DFT results

* Sn₂PdAg₅ (Pmm2, No. 25): GGA-PBE enthalpy of formation -0.10 eV/atom
* FePtNi2 (Pmm2): EAM (force field) bulk modulus 179 GPa
* Nb₃TaC₃ (R3m, No. 160): MACE-MPA-0 (machine-learned potential) lowest zone-center optical phonon frequency (negative if imaginary) 68.89 1/cm
* ScYN₂ (Imma, No. 74): PET-OMat-S (machine-learned potential) bulk modulus 170 GPa
* HfSi₇C₈ (P3m1, No. 156): DFT-LDA enthalpy of formation -0.18 eV/atom
* HfNi2Si2 (I4/mmm), +1% biaxial strain in the (100) plane: GGA-PBEsol average volume per atom 13.3 Å³/atom
* normal spinel Ga₂MgO₄, -3% equibiaxial strain in (001): GGA-PBEsol average volume per atom 10.2 Å³/atom
* Zr2N2ClBr (Pmm2): HSE06@PBE computed E_g (direct) 3.124 eV
* YSc2Al2N5 (R3m): r²SCAN directionally averaged hole effective mass (harmonic mean) 0.448 m_e
* Ge₂Ga₂Te₅ (P3̄m1, No. 164): SevenNet-l3i5 (machine-learned potential) (remark: doubtful: it includes the strain energy of another functional's geometry) enthalpy of formation -0.14 eV/atom
* TaLi₂PO₆ (R3̄, No. 148): GGA-PBE directionally averaged hole effective mass (harmonic mean) 3.518 m_e, modulus of rigidity (Hill average) 125.0 GPa, Hill-averaged Young's modulus 305.4 GPa, elastic stiffness coefficient c11 340.1 GPa, elastic stiffness coefficient c12 55.90 GPa
* ordered NbMoS₀.₅Se₃.₅ (P3m1, No. 156), -1% equibiaxial strain in (0001): PBE+D3(BJ) unit-cell parameter a 3.302 Å, cell length c 25.16 Å, density ρ 6.730 g/cm^3, average nearest-neighbor distance 2.532 Å, shortest Mo–neighbor distance in the first coordination shell 2.531 Å, maximum distance from Mo to its first-shell neighbors 2.532 Å